Simulation summary

1. amorphous InGaZnO_x (In/Ga/Zn molar ratio 1/3/6), O atom (bonded to 4 Zn; 2.83 Å from the defect) at interstitial H (charge -1; as H on metal; nearest metals In at 1.8 Å, Zn at 1.9 Å, Zn at 2.5 Å, Zn at 3.0 Å and Zn at 3.0 Å): r2SCAN (remark: not checked against measurements; a learned potential made the glass; usually not the lowest form at this charge; without the cell's charged background, about 0.2 eV higher per unit of positive charge; with the core hole its sign may differ) initial-state O 1s binding-energy shift (relative to its element's mean in the defect-free film) -0.34 eV, initial-state O 1s binding-energy shift (relative to the same atom without the defect) 0.03 eV
2. amorphous Ga-Zn-O with Ga:Zn = 5:1, O atom (bonded to 3 Ga and 1 Zn; to 2 Ga and 2 Zn without the defect; 3.26 Å from the defect) at interstitial H (charge -1; as a hydroxyl; nearest metals Ga at 2.3 Å, Ga at 2.4 Å, Ga at 2.4 Å, Zn at 2.7 Å and Ga at 3.1 Å): r2SCAN (remark: not checked against measurements; a learned potential made the glass; metals trap two of the electrons; includes a lasting rearrangement of the glass; without the cell's charged background, about 0.2 eV higher per unit of positive charge; with the core hole its sign may differ) initial-state O 1s binding-energy shift (relative to its element's mean in the defect-free film) 0.08 eV, initial-state O 1s binding-energy shift (relative to the same atom without the defect) 0.54 eV
3. amorphous In-Ga-O with In:Ga = 1:5, O atom (bonded to 1 In and 2 Ga; 3.78 Å from the defect) at interstitial H (charge +1; as a hydroxyl; nearest metals Ga at 2.5 Å, In at 2.6 Å, Ga at 2.6 Å, In at 2.6 Å and Ga at 2.7 Å): r2SCAN (remark: not checked against measurements; a learned potential made the glass; without the cell's charged background, about 0.2 eV higher per unit of positive charge; with the core hole its sign may differ) initial-state O 1s binding-energy shift (relative to its element's mean in the defect-free film) 0.30 eV, initial-state O 1s binding-energy shift (relative to the same atom without the defect) 0.10 eV
4. amorphous InGaZnO_x (In/Ga/Zn molar ratio 5/1/6), O atom (bonded to 3 In and 1 Zn; 3.05 Å from the defect) at an O vacancy holding one H (charge -1; as H on metal; the missing O was bonded to 3 In and 1 Zn; nearest metals Zn at 1.7 Å, In at 1.9 Å, In at 2.7 Å, Zn at 3.1 Å and In at 3.2 Å): r2SCAN (remark: not checked against measurements; a learned potential made the glass; metals trap two of the electrons, and in HSE06 such forms are almost never as stable as charge +1; without the cell's charged background, about 0.2 eV higher per unit of positive charge; with the core hole its sign may differ) initial-state O 1s binding-energy shift (relative to its element's mean in the defect-free film) -0.15 eV, initial-state O 1s binding-energy shift (relative to the same atom without the defect) -0.13 eV
5. amorphous Ga-Zn-O with Ga:Zn = 2:1, O atom (bonded to 3 Ga; 3.10 Å from the defect) at an O vacancy (charge +2; the missing O was bonded to 2 Ga and 2 Zn; nearest metals Ga at 2.1 Å, Ga at 2.3 Å, Zn at 2.4 Å, Zn at 2.7 Å and Ga at 3.6 Å): r2SCAN (remark: not checked against measurements; a learned potential made the glass; without the cell's charged background, about 0.2 eV higher per unit of positive charge; with the core hole its sign may differ) initial-state O 1s binding-energy shift (relative to its element's mean in the defect-free film) -0.26 eV, initial-state O 1s binding-energy shift (relative to the same atom without the defect) 0.27 eV
6. amorphous InGaZnO_x (In/Ga/Zn molar ratio 2/3/1), O atom (of a hydroxyl; neighbours Zn at 2.05 Å (which has 4 O), In at 2.16 Å (4 O); H at 0.968 Å; 0.97 Å from the defect) at interstitial H (charge -1; as a hydroxyl; nearest metals Zn at 2.4 Å, Zn at 2.5 Å, In at 2.6 Å, Ga at 2.9 Å and Ga at 3.3 Å): r2SCAN (remark: not checked against measurements; a learned potential made the glass; metals trap two of the electrons, and in HSE06 such forms are almost never as stable as charge +1; includes a lasting rearrangement of the glass; without the cell's charged background, about 0.2 eV higher per unit of positive charge; with the core hole its sign may differ) initial-state O 1s binding-energy shift (relative to its element's mean in the defect-free film) -0.09 eV, initial-state O 1s binding-energy shift (relative to the same atom without the defect) 0.92 eV
7. amorphous InGaZnO_x (In/Ga/Zn molar ratio 3/2/1), O atom (bonded to 2 In and 1 Ga; 3.17 Å from the defect) at an O vacancy (charge +2; the missing O was bonded to 3 In and 1 Ga; nearest metals In at 2.3 Å, In at 2.4 Å, Ga at 2.4 Å, In at 2.5 Å and Ga at 3.7 Å): r2SCAN (remark: not checked against measurements; a learned potential made the glass; without the cell's charged background, about 0.2 eV higher per unit of positive charge; with the core hole its sign may differ) initial-state O 1s binding-energy shift (relative to its element's mean in the defect-free film) -0.34 eV, initial-state O 1s binding-energy shift (relative to the same atom without the defect) 0.29 eV
8. amorphous In-Zn-O with In:Zn = 1:5, O atom (bonded to 1 In and 3 Zn; 3.10 Å from the defect) at an O vacancy (charge +2; the missing O was bonded to 4 Zn; nearest metals Zn at 1.9 Å, Zn at 1.9 Å, Zn at 2.1 Å, Zn at 2.3 Å and Zn at 3.4 Å): r2SCAN (remark: not checked against measurements; a learned potential made the glass; includes a lasting rearrangement of the glass; without the cell's charged background, about 0.2 eV higher per unit of positive charge; with the core hole its sign may differ) initial-state O 1s binding-energy shift (relative to its element's mean in the defect-free film) 0.32 eV, initial-state O 1s binding-energy shift (relative to the same atom without the defect) 0.26 eV
9. amorphous InGaZnO_x (In/Ga/Zn molar ratio 1/1/4), O atom (bonded to 1 Ga and 2 Zn; 3.86 Å from the defect) at an O vacancy (charge 0; the missing O was bonded to 3 Zn; nearest metals Zn at 1.6 Å, Zn at 1.7 Å, Zn at 2.1 Å, Zn at 3.0 Å and Zn at 3.0 Å): r2SCAN (remark: not checked against measurements; a learned potential made the glass; with the core hole its sign may differ) initial-state O 1s binding-energy shift (relative to its element's mean in the defect-free film) -0.31 eV, initial-state O 1s binding-energy shift (relative to the same atom without the defect) -0.03 eV
10. amorphous Ga-Zn oxide (Ga:Zn = 1:1), O atom (bonded to 2 Ga and 2 Zn; 3.87 Å from the defect) at interstitial H (charge +1; as a hydroxyl; nearest metals Zn at 2.4 Å, Ga at 2.4 Å, Zn at 2.4 Å, Ga at 2.6 Å and Zn at 3.0 Å): r2SCAN (remark: not checked against measurements; a learned potential made the glass; without the cell's charged background, about 0.2 eV higher per unit of positive charge; with the core hole its sign may differ) initial-state O 1s binding-energy shift (relative to its element's mean in the defect-free film) 0.32 eV, initial-state O 1s binding-energy shift (relative to the same atom without the defect) 0.17 eV
11. amorphous In-Zn oxide (In:Zn = 2:1), O atom (bonded to 3 In and 1 Zn; 3.22 Å from the defect) at an O vacancy (charge +2; the missing O was bonded to 3 In; nearest metals In at 2.4 Å, In at 2.5 Å, Zn at 2.8 Å, In at 3.2 Å and In at 3.4 Å): r2SCAN (remark: not checked against measurements; a learned potential made the glass; without the cell's charged background, about 0.2 eV higher per unit of positive charge; with the core hole its sign may differ) initial-state O 1s binding-energy shift (relative to its element's mean in the defect-free film) 0.17 eV, initial-state O 1s binding-energy shift (relative to the same atom without the defect) 0.18 eV
12. amorphous In-Ga-O with In:Ga = 1:2, O atom (bonded to 1 In and 3 Ga; to 1 In and 2 Ga without the defect; 2.65 Å from the defect) at an O vacancy (charge +2; the missing O was bonded to 3 Ga; nearest metals Ga at 1.8 Å, Ga at 2.1 Å, Ga at 2.8 Å, In at 3.1 Å and Ga at 3.5 Å): r2SCAN (remark: not checked against measurements; a learned potential made the glass; without the cell's charged background, about 0.2 eV higher per unit of positive charge; with the core hole its sign may differ) initial-state O 1s binding-energy shift (relative to its element's mean in the defect-free film) 0.11 eV, initial-state O 1s binding-energy shift (relative to the same atom without the defect) 0.33 eV
13. a-Ga2O3, O atom (bonded to 3 Ga; 2.68 Å from the defect) at an O vacancy holding two H (charge +2; as one H on metal and a hydroxyl; the missing O was bonded to 3 Ga; nearest metals Ga at 1.8 Å, Ga at 1.9 Å, Ga at 2.3 Å, Ga at 3.0 Å and Ga at 3.7 Å): r2SCAN (remark: not checked against measurements; a learned potential made the glass; without the cell's charged background, about 0.2 eV higher per unit of positive charge; with the core hole its sign may differ) initial-state O 1s binding-energy shift (relative to its element's mean in the defect-free film) 0.61 eV, initial-state O 1s binding-energy shift (relative to the same atom without the defect) 0.23 eV
14. amorphous In-Ga-O with In:Ga = 1:1, O atom (bonded to 1 In and 2 Ga; 3.98 Å from the defect) at interstitial H (charge +1; as a hydroxyl; nearest metals In at 2.4 Å, Ga at 2.4 Å, Ga at 2.5 Å, In at 2.6 Å and In at 3.8 Å): r2SCAN (remark: not checked against measurements; a learned potential made the glass; without the cell's charged background, about 0.2 eV higher per unit of positive charge; with the core hole its sign may differ) initial-state O 1s binding-energy shift (relative to its element's mean in the defect-free film) 0.20 eV, initial-state O 1s binding-energy shift (relative to the same atom without the defect) 0.10 eV
15. amorphous In-Zn-O with In:Zn = 1:2, O atom (bonded to 2 In and 2 Zn; 3.94 Å from the defect) at interstitial H (charge -1; as H on metal; nearest metals Zn at 1.7 Å, In at 2.0 Å, Zn at 2.7 Å, In at 2.8 Å and Zn at 2.9 Å): r2SCAN (remark: not checked against measurements; a learned potential made the glass; usually not the lowest form at this charge; includes a lasting rearrangement of the glass; without the cell's charged background, about 0.2 eV higher per unit of positive charge; with the core hole its sign may differ) initial-state O 1s binding-energy shift (relative to its element's mean in the defect-free film) -0.04 eV, initial-state O 1s binding-energy shift (relative to the same atom without the defect) -0.08 eV
16. melt-quenched amorphous InGaZnO4 (quench rate 3 K/ps), O atom (bonded to 1 In, 1 Ga and 2 Zn; 3.83 Å from the defect) at interstitial H (charge -1; as a hydroxyl; nearest metals Ga at 2.4 Å, Ga at 2.4 Å, Zn at 2.6 Å, Ga at 3.2 Å and Ga at 3.3 Å): r2SCAN (remark: not checked against measurements; a learned potential made the glass; it may ionize in a larger cell; metals trap two of the electrons, and in HSE06 such forms are almost never as stable as charge +1; without the cell's charged background, about 0.2 eV higher per unit of positive charge; with the core hole its sign may differ) initial-state O 1s binding-energy shift (relative to its element's mean in the defect-free film) 0.52 eV, initial-state O 1s binding-energy shift (relative to the same atom without the defect) 0.05 eV
17. amorphous In-Ga-O with In:Ga = 2:1, O atom (bonded to 3 In and 1 Ga; 2.67 Å from the defect) at an O vacancy holding one H (charge +1; as H on metal; the missing O was bonded to 2 In and 1 Ga; nearest metals In at 1.9 Å, Ga at 2.0 Å, In at 2.5 Å, In at 3.4 Å and In at 3.4 Å): r2SCAN (remark: not checked against measurements; a learned potential made the glass; without the cell's charged background, about 0.2 eV higher per unit of positive charge; with the core hole its sign may differ) initial-state O 1s binding-energy shift (relative to its element's mean in the defect-free film) 0.06 eV, initial-state O 1s binding-energy shift (relative to the same atom without the defect) 0.11 eV
18. amorphous In-Ga-Zn oxide (In:Ga:Zn = 3:1:1), O atom (bonded to 2 In and 1 Zn; 3.73 Å from the defect) at an O vacancy (charge 0; the missing O was bonded to 1 In and 2 Ga; nearest metals In at 1.4 Å, Ga at 1.8 Å, Ga at 2.3 Å, In at 3.5 Å and In at 3.5 Å): r2SCAN (remark: not checked against measurements; a learned potential made the glass; it may ionize in a larger cell; with the core hole its sign may differ) initial-state O 1s binding-energy shift (relative to its element's mean in the defect-free film) -0.22 eV, initial-state O 1s binding-energy shift (relative to the same atom without the defect) 0.01 eV
19. amorphous Ga-Zn oxide (Ga:Zn = 1:2), O atom (bonded to 1 Ga and 3 Zn; 3.40 Å from the defect) at an O vacancy (charge +2; the missing O was bonded to 1 Ga and 3 Zn; nearest metals Zn at 2.1 Å, Ga at 2.3 Å, Zn at 2.5 Å, Zn at 2.7 Å and Zn at 2.9 Å): r2SCAN (remark: not checked against measurements; a learned potential made the glass; includes a lasting rearrangement of the glass; without the cell's charged background, about 0.2 eV higher per unit of positive charge; with the core hole its sign may differ) initial-state O 1s binding-energy shift (relative to its element's mean in the defect-free film) 0.32 eV, initial-state O 1s binding-energy shift (relative to the same atom without the defect) 0.03 eV
20. amorphous InGaZnO_x (In/Ga/Zn molar ratio 2/1/3), O atom (bonded to 2 In, 1 Ga and 1 Zn; 3.93 Å from the defect) at interstitial H (charge -1; as a hydroxyl; nearest metals Ga at 2.3 Å, In at 2.7 Å, Zn at 2.7 Å, In at 2.9 Å and In at 3.0 Å): r2SCAN (remark: not checked against measurements; a learned potential made the glass; the structure isn't a minimum in HSE06; it may ionize in a larger cell; metals trap two of the electrons, and in HSE06 such forms are almost never as stable as charge +1; without the cell's charged background, about 0.2 eV higher per unit of positive charge; with the core hole its sign may differ) initial-state O 1s binding-energy shift (relative to its element's mean in the defect-free film) 0.16 eV, initial-state O 1s binding-energy shift (relative to the same atom without the defect) 0.15 eV
21. amorphous In-Ga-Zn oxide (In:Ga:Zn = 1:4:1), O atom (bonded to 1 In, 1 Ga and 1 Zn; 3.71 Å from the defect) at interstitial H (charge -1; as a hydroxyl; nearest metals Ga at 2.5 Å, Ga at 2.7 Å, In at 2.7 Å, In at 2.7 Å and Zn at 2.8 Å): r2SCAN (remark: not checked against measurements; a learned potential made the glass; metals trap two of the electrons, and in HSE06 such forms are almost never as stable as charge +1; includes a lasting rearrangement of the glass; without the cell's charged background, about 0.2 eV higher per unit of positive charge; with the core hole its sign may differ) initial-state O 1s binding-energy shift (relative to its element's mean in the defect-free film) -0.17 eV, initial-state O 1s binding-energy shift (relative to the same atom without the defect) -0.10 eV
22. amorphous In-Ga-O with In:Ga = 3:1, O atom (bonded to 3 In; 2.65 Å from the defect) at an O vacancy (charge +2; the missing O was bonded to 4 In; nearest metals In at 2.1 Å, In at 2.2 Å, In at 2.4 Å, In at 2.6 Å and In at 3.5 Å): r2SCAN (remark: not checked against measurements; a learned potential made the glass; the structure isn't a minimum in HSE06; without the cell's charged background, about 0.2 eV higher per unit of positive charge; with the core hole its sign may differ) initial-state O 1s binding-energy shift (relative to its element's mean in the defect-free film) -0.41 eV, initial-state O 1s binding-energy shift (relative to the same atom without the defect) 0.00 eV
23. amorphous InGaZnO_x (In/Ga/Zn molar ratio 2/1/2), O atom (bonded to 2 Ga and 2 Zn; to 2 Ga and 1 Zn without the defect; 3.16 Å from the defect) at an O vacancy holding one H (charge -1; as H on metal; the missing O was bonded to 2 In and 2 Zn; nearest metals In at 2.0 Å, Zn at 2.0 Å, In at 2.1 Å, Zn at 2.3 Å and Ga at 3.4 Å): r2SCAN (remark: not checked against measurements; a learned potential made the glass; it may ionize in a larger cell; metals trap two of the electrons, and in HSE06 such forms are almost never as stable as charge +1; without the cell's charged background, about 0.2 eV higher per unit of positive charge; with the core hole its sign may differ) initial-state O 1s binding-energy shift (relative to its element's mean in the defect-free film) 0.02 eV, initial-state O 1s binding-energy shift (relative to the same atom without the defect) 0.10 eV